{"compound": "MnCo2Ga8", "space_group": "#65", "method": "PET-OMat-S (machine-learned potential)", "lowest q = 0 optical phonon frequency ν_opt (minus sign if imaginary) [cm-1]": 61.80}
{"compound": "Zr6B2CS3", "space_group": "#12", "method": "PET-OMat-S (machine-learned potential)", "lowest q = 0 optical phonon frequency ν_opt (minus sign if imaginary) [cm-1]": 115.1}
{"compound": "Ti4InC2P", "space_group": "P-6m2", "method": "DFT-PBEsol", "lowest q = 0 optical phonon frequency ν_opt (minus sign if imaginary) [cm-1]": 81.78}
{"compound": "FeCo5Zn2", "space_group": "#139", "method": "PET-OMat-S (machine-learned potential)", "lowest q = 0 optical phonon frequency ν_opt (minus sign if imaginary) [cm-1]": 139.1}
{"compound": "CdSnZn2Te4", "space_group": "#12", "method": "PET-OMat-S (machine-learned potential)", "lowest q = 0 optical phonon frequency ν_opt (minus sign if imaginary) [cm-1]": 26.39}
{"compound": "CuGaGe", "space_group": "#216", "method": "PET-MAD-S 1.6 (machine-learned potential)", "lowest q = 0 optical phonon frequency ν_opt (minus sign if imaginary) [cm-1]": 144.8}
{"compound": "Zr3S", "space_group": "#63", "method": "DFT-PBEsol", "lowest q = 0 optical phonon frequency ν_opt (minus sign if imaginary) [cm-1]": 96.48}
{"compound": "Ti4MoCo3", "space_group": "P4/mmm", "method": "PET-OMat-S (machine-learned potential)", "lowest q = 0 optical phonon frequency ν_opt (minus sign if imaginary) [cm-1]": 73.79}
{"compound": "CoCuSnBi", "space_group": "#156", "method": "SevenNet-l3i5 (machine-learned potential)", "lowest q = 0 optical phonon frequency ν_opt (minus sign if imaginary) [cm-1]": 92.92}
{"compound": "Cr2Hf2C3", "space_group": "C2/m", "method": "DFT-PBEsol", "lowest q = 0 optical phonon frequency ν_opt (minus sign if imaginary) [cm-1]": 132.7}
{"compound": "Ba2AuP", "space_group": "#225", "method": "PET-MAD-S 1.6+D3(BJ) (machine-learned potential)", "lowest q = 0 optical phonon frequency ν_opt (minus sign if imaginary) [cm-1]": 69.44}
{"compound": "Cu5Ge", "space_group": "#12", "method": "DFT-PBEsol", "lowest q = 0 optical phonon frequency ν_opt (minus sign if imaginary) [cm-1]": 118.5}
{"compound": "FeAs4", "space_group": "#12", "method": "DFT-PBEsol", "lowest q = 0 optical phonon frequency ν_opt (minus sign if imaginary) [cm-1]": 111.2}
{"compound": "InGaSe3", "space_group": "#9", "method": "DFT-PBEsol", "lowest q = 0 optical phonon frequency ν_opt (minus sign if imaginary) [cm-1]": 39.60}
{"compound": "Rh6CuAl5", "space_group": "#65", "method": "PET-MAD-S 1.6 (machine-learned potential)", "lowest q = 0 optical phonon frequency ν_opt (minus sign if imaginary) [cm-1]": 108.2}
{"compound": "NaHClBr", "space_group": "#8", "method": "DFT-PBEsol", "lowest q = 0 optical phonon frequency ν_opt (minus sign if imaginary) [cm-1]": 73.92}